Simulation summary

hexagonal In4AuCoLa12 (space group P-62m)
functional: PET-OMat-S (machine-learned potential)
softest optical mode frequency at q = 0 (negative if unstable): -32.53 1/cm

tetragonal magnesium cyanamide (MgCN2) (space group I-42d)
functional: DFT (PBEsol)
softest optical mode frequency at q = 0 (negative if unstable): 78.32 1/cm
average high-frequency dielectric constant: 2.864
static refractive index n(0) averaged over directions: 1.692
birefringence (n_e − n_o): 0.339

orthorhombic Al2AuIn3Sb6 (space group Pmm2)
functional: PET-MAD-S 1.6 (machine-learned potential)
softest optical mode frequency at q = 0 (negative if unstable): 28.97 1/cm

rhombohedral ZnHgSSe (space group R3m), biaxial ε_∥ = -1.5%, (0001) plane
functional: DFT (PBEsol)
softest optical mode frequency at q = 0 (negative if unstable): 30.06 1/cm

tetragonal InLaCd2Si (space group I4mm)
functional: PET-MAD-S 1.6 (machine-learned potential)
softest optical mode frequency at q = 0 (negative if unstable): 56.44 1/cm

tetragonal Cr4W4Ta (space group I4/mmm)
functional: DFT (PBEsol)
softest optical mode frequency at q = 0 (negative if unstable): 106.8 1/cm

monoclinic Sn4AgAuPdCo (space group Cm)
functional: PET-OMat-S (machine-learned potential)
softest optical mode frequency at q = 0 (negative if unstable): 53.38 1/cm

monoclinic ZnSr2O2I2 (space group C2/m)
functional: DFT (LDA)
softest optical mode frequency at q = 0 (negative if unstable): 60.56 1/cm